Calculated properties

GaN (wurtzite), Sc content 16.7% of cation sites, ε = +1% (biaxial), (0001) film, Ga40Sc8N48 SQS supercell, collective wurtzite-to-wurtzite inversion via the layered-hexagonal geometry by DFT-r2SCAN (remark: not checked against measurements) => ΔE_sw (switching barrier) 396.3 meV per formula unit, total energy change on polarization reversal with the dopant configuration frozen 0.2 meV per formula unit
amorphous oxide of Ga and Zn in the atomic ratio 1:5, Ga atom (bonded to 4 O; 3.98 Å from the defect) at an O vacancy holding one H (charge -1; as H on metal; the missing O was bonded to 1 Ga and 3 Zn; nearest metals Zn at 1.4 Å, Zn at 1.9 Å, Zn at 2.0 Å, Ga at 2.3 Å and Zn at 3.3 Å) by LAK on r2SCAN geometries (remark: such values missed their lab check; a learned potential made the glass; it may ionize in a larger cell; metals trap two of the electrons, and in HSE06 such forms are almost never as stable as charge +1; the sign means little, as η is near 1) => nuclear quadrupole coupling constant C_Q of ⁷¹Ga 18.4 MHz
one H sitting in an O vacancy of amorphous In-W oxide having In:W = 14:1, -1 charge state, H–W bond lengths 1.76 Å and 2.11 Å, shortest H···O distance 2.30 Å by DFT-r2SCAN (remark: a learned potential made the glass; this method's wavenumbers just missed their lab check) => top harmonic frequency among the H vibrations 1751 cm-1, q_Bader(H) -0.42 e
sphalerite-type Al0.75Sc0.25N with Zn and Si occupying 8.33% and 8.33% of the cation sublattice, respectively, fully relaxed, single Al28Sc12Si4Zn4N48 SQS by DFT (LDA) (remark: not checked against measurements) => total energy relative to the wurtzite structure 88.8 meV per formula unit
O vacancy near the interface between monoclinic ZrO2(001) and amorphous SiO2, ZrO2 on top, site in the amorphous SiO2 film, 0.6 Å off interface 1, bonds to 1 silicon and 1 zirconium by DFT-r2SCAN (remark: one site in one model; one charge is only metastable; the same calculation in HSE06 missed its lab check) => thermodynamic transition level ε(0/-1) referenced to the valence band maximum of monoclinic ZrO2 4.26 eV
amorphous In-Ga-Zn oxide (In:Ga:Zn = 1:2:1), O atom (neighbours Ga at 1.89 Å (which has 4 O), In at 2.22 Å (5 O), In at 2.23 Å (5 O), In at 2.44 Å (6 O); 1.75 Å from the defect) at an O vacancy (charge +2; the missing O was bonded to 2 In and 1 Ga; nearest metals Ga at 2.0 Å, In at 2.0 Å, In at 2.9 Å, In at 3.4 Å and Ga at 3.5 Å) by HSE06 ΔSCF on r2SCAN geometries (remark: not checked against measurements; a learned potential made the glass; includes a lasting rearrangement of the glass; without the cell's charged background, about 0.2 eV higher per unit of positive charge) => XPS chemical shift ΔE_b of the O 1s level relative to its mean in the defect-free film 0.91 eV
gas-phase DEA reaction SO2F2 + e⁻ → SOF2⁻ + O by ωB97M-V//ωB97X-D3(BJ) (remark: not checked against measurements) => thermodynamic threshold (T = 0 K) 2.98 eV
amorphous InGaZnO4 of low density (5.24 g/cm³), O atom (bonded to 3 In; 3.61 Å from the defect) at interstitial H (charge -1; as a hydroxyl; nearest metals Zn at 2.4 Å, In at 2.7 Å, Zn at 2.8 Å, In at 2.9 Å and In at 2.9 Å) by DFT-r2SCAN (remark: such values missed their lab check; a learned potential made the glass; it may ionize in a larger cell; metals trap two of the electrons, and in HSE06 such forms are almost never as stable as charge +1) => ¹⁷O QCC (C_Q) 6.21 MHz, EFG asymmetry parameter η 0.21